| formula | space group | case | measured | method | remark | result |
|---|---|---|---|---|---|---|
| Zr2SSe2Te | P3m1 | - | - | HSE06+D3(BJ) | without LO-TO splitting | highest zone-center phonon 324 cm-1 |
| Cu7In | Fm-3m | - | - | LDA | - | formation energy 0.04 eV/atom |
| Cd3SSeTe | Cm | - | - | HISS+SOC | - | electron effective mass 0.13 m_e |
| Pb2ZnSSe2 | P-3m1 | cell parameters taken from Pb2SnSSe2 | - | PBEsol | - | theoretical band gap 0.23 eV |
| V5Ni | P2/m | biaxially strained by +1.5% in the (001) plane, cell otherwise fixed | - | BEEF-vdW | - | density of states within about 0.2 eV of the Fermi level 1.367 states/eV per atom; energy relative to the unstrained cell 6.950 meV/atom; mean in-plane stress, positive in tension 5.728 GPa |
| GaAlAsSb | R3m | - | - | PET-OMat-S (machine-learned potential) | - | formation energy -0.22 eV/atom |
| CrB-type yttrium monosilicide | Cmcm | - | - | SevenNet-0 (machine-learned potential) | - | volume 21.8 Å³/atom |
| CdSnSTe | Pmm2 | on the lattice of CdHgSTe | - | HSE06 | without LO-TO splitting | highest zone-center phonon 269 cm-1 |
| Mg6NiPtPd4 | I4/mmm | -1.6% uniaxial strain along [001] | - | MACE-MPA-0 (machine-learned potential) | doubtful: it relaxed to a cell whose proportions differ from the given one's by over 8% | lowest optical phonon at the zone centre (negative if imaginary) 70.44 cm⁻¹ |
| RbNaCd2P2 | P4mm | cell parameters taken from RbNaMg2P2 | - | r2SCAN | - | mean distance to the nearest neighbour 2.882 Å; mean distance from the Cd site to its 4 nearest neighbours 2.709 Å |
| WPt | Pmma | cell parameters taken from TaPt | - | PBEsol | - | density of states within about 0.2 eV of the Fermi level 0.712 states/eV per atom; mean Fermi velocity 3.788 10⁵ m/s; Drude plasma energy (mean over directions) 4.936 eV; resistivity times mean free path, ρλ (mean over directions) 9.933 10⁻¹⁶ Ω m² |
| Pb2HgSSe2 | P3m1 | - | - | HSE06 | - | theoretical band gap 1.20 eV |
| AlSc2Zr | P4/mmm | - | - | PET-MAD-S 1.6 (machine-learned potential) | - | shear modulus (Hill average) 47.83 GPa; Young's modulus (Hill average) 117.2 GPa; elastic constant C11 118.5 GPa; elastic constant C12 44.29 GPa; elastic constant C13 51.34 GPa; elastic constant C33 108.4 GPa |
| rhombohedral elemental antimony | - | biaxially strained by +1% in the (11-20) plane, cell otherwise fixed | unstrained Sb (amorphous): band gap 0.1 eV | HSE06 | - | theoretical band gap 0.00 eV |
| A15 V3Sn | Pm-3n | -1.5% uniaxial strain along [110] | - | PET-MAD-S 1.6 (machine-learned potential) | - | lowest optical phonon at the zone centre (negative if imaginary) 76.91 cm⁻¹ |
| Mg2LaBiO6 | R-3 | - | - | HISS | - | elastic Debye temperature 493.2 K |